Calculated properties

[r²SCAN] NpRh3Zn2 [P-3m1]: sizes of spin moments (with spin-orbit coupling, Np) = 2.80 μB, net spin moment (with spin-orbit coupling) = 2.93 μB per formula unit